compound; symmetry; case; functional; remark; result
α-Al2O3; R-3c; O–Hf complex (O_{i}–Hf_{Al}), charge state +1, C1 symmetry; HSE06 at r²SCAN's lattice; -; O-O bond distance at the defect site 1.392 angstrom
(101) surface of α-cristobalite SiO2 with a single-silanol density of 4.9 nm⁻²; -; "O atom (in C9H17HfN2O3; bonded to O and C; accepting an H bond from O) of the adsorbed product of the step O-Hf(C5H5)(NMe2)2* + O3 → O-Hf(NMe2)2(C5H5O3)* (earlier: HfCp(NMe2)3 binds at O-H and loses NMe2 as HNMe2), adsorbed at a surface density of 0.61 × 10¹⁴ per cm²"; r²SCAN+rVV10; the product may have lower forms; "O–O bond length 1.44 angstrom; bond distance R(O–C) 1.45 angstrom; hydrogen-bond distance to the H of the donor O–H group 1.91 angstrom; height z (z = 0 at the top heavy atom of the adsorbate-free surface) 1.9 angstrom"
hydroxylated monoclinic ZrO2(-111) surface (4.5 bridging OH/nm²); -; "O atom (in HO2; bonded to O, and to 2 Zr of the surface; accepting an H bond from O) of reacted H2O2 (split into HO2 (on Zr) and H (on O)), adsorbed at a surface density of 0.75 × 10¹⁴ per cm²"; r²SCAN+rVV10; other products may be lower; "O–O bond length 1.48 angstrom; d_min(O_ads–Zr_surf) 2.24 angstrom; longest O–Zr bond length to the surface 2.77 angstrom; hydrogen-bond distance to the H of the donor O–H group 1.73 angstrom; height z (z = 0 at the top heavy atom of the adsorbate-free surface) -0.1 angstrom"
bixbyite In2O3; -; O–O complex (O_{i}–O_{i}), charge state 0, C1 symmetry; HSE06 at r²SCAN's lattice; -; "minimum O-O bond distance at the defect site 1.452 angstrom; bond length O-O (the 2nd shortest at the defect) 1.454 Å"
ZnGaInO4; P2/m; O–Mg complex (O_{i}–Mg_{Zn}), ordered rows of Ga and Zn, defect charge +2, C1 point symmetry; RPBE at r²SCAN's lattice; -; "minimum O-O bond distance at the defect site 1.444 angstrom; interatomic distance d_Mg–O from the defect Mg, averaged over 3 adjacent O atoms 1.934 angstrom"
amorphous HfO2 with 6.7 OH groups/nm²; -; O atom (bonded to O and 2 Hf of the surface) of adsorbed atomic O, adsorbed at a surface density of 0.84 × 10¹⁴ per cm²; r²SCAN+rVV10; "one small patch, and a learned potential made the glass; a bond of the surface opens"; "bond distance r(O–O) to the surface 1.47 angstrom; d_min(O_ads–Hf_surf) 2.15 angstrom; longest O–Hf bond length to the surface 2.18 angstrom; height z (z = 0 at the top heavy atom of the adsorbate-free surface) -2.2 angstrom"
bare AlN (10-10) substrate; -; "O atom (in O2; bonded to O, and to Al of the surface; one of 2 alike) of reacted H2O2 (split into O2 (on Al) and 2 × H (on N)), adsorbed at a surface density of 1.08 × 10¹⁴ per cm²"; r²SCAN+rVV10; other products may be lower; "O–O bond length 1.50 angstrom; d(O–Al_surf) 1.77 angstrom; height z (z = 0 at the top heavy atom of the adsorbate-free surface) 1.7 angstrom"
bare Cu(111) surface; -; "O atom (bonded to O, and to 2 Cu of the surface; one of 2 alike) of intact adsorbed O3, adsorbed at a surface density of 1.14 × 10¹⁴ per cm²"; r²SCAN+rVV10; at best metastable, as a reacted form is lower; "O–O bond length 1.43 angstrom; d_min(O_ads–Cu_surf) 1.94 angstrom; longest O–Cu bond length to the surface 2.04 angstrom; height z (z = 0 at the top heavy atom of the adsorbate-free surface) 1.6 angstrom"
gaseous ozone (O3); -; "O atom (bonded to O; one of 2 alike), isolated molecule"; r²SCAN+rVV10; -; O–O bond length 1.26 angstrom
bare Ru(0001) surface; -; O atom (bonded to O, and to 2 Ru of the surface) of intact adsorbed O2, adsorbed at a surface density of 0.99 × 10¹⁴ per cm²; r²SCAN+rVV10; at best metastable, as a reacted form is lower; "O–O bond length 1.47 angstrom; d_min(O_ads–Ru_surf) 2.09 angstrom; longest O–Ru bond length to the surface 2.10 angstrom; height z (z = 0 at the top heavy atom of the adsorbate-free surface) 1.6 angstrom"
bare Ge(100) p(2×2) surface with tilted dimers; -; "O atom (in O2; bonded to O, and to Ge of the surface; one of 2 alike) of reacted O3 (split into O (on Ge) and O2 (on Ge)), adsorbed at a surface density of 0.78 × 10¹⁴ per cm²"; r²SCAN+rVV10; other products may be lower; "O–O bond length 1.47 angstrom; d(O–Ge_surf) 1.83 angstrom; height z (z = 0 at the top heavy atom of the adsorbate-free surface) -0.1 angstrom"
ordered Hf0.5Zr0.5O2; Pc; O interstitial, polar orthorhombic phase, alternating Hf and Zr (001) planes, 0 charge state, 3-fold coordinated O site, C1 symmetry; HSE06 at r²SCAN's lattice; the structure may be metastable in r2SCAN; O-O bond distance at the defect site 1.418 angstrom
beta-Ga2O3; -; O–O complex (O_{i}–O_{i}), Ci configuration in charge state -2; RPBE at r²SCAN's lattice; -; O-O bond distance at the defect site 1.432 angstrom
Ir(111), with a quarter layer of O in fcc hollows (2×2); -; "O atom (in O2; bonded to O, and to 2 Ir of the surface) of reacted O3 (split into O2 (on Ir) and O (on Ir)), coverage 0.98 per nm²"; r²SCAN+rVV10; other products may be lower; "O–O bond length 1.42 angstrom; d(O–Ir_surf) 2.14 angstrom; height z (z = 0 at the top heavy atom of the adsorbate-free surface) 0.5 angstrom"
cassiterite (SnO2); -; O interstitial, q = +1, C1 with pseudo-C2 symmetry; PBEsol at r²SCAN's lattice; -; O-O bond distance at the defect site 1.348 angstrom
adsorbate-free β-Si3N4(0001); -; O atom (bonded to O, and to N of the surface) of intact adsorbed O2, adsorbed at a surface density of 0.67 × 10¹⁴ per cm²; r²SCAN+rVV10; "the surface is metastable, as it has a lower form; at best metastable, as a reacted form is lower"; "O–O bond length 1.49 angstrom; d(O–N_surf) 1.39 angstrom; height z (z = 0 at the top heavy atom of the adsorbate-free surface) 0.8 angstrom"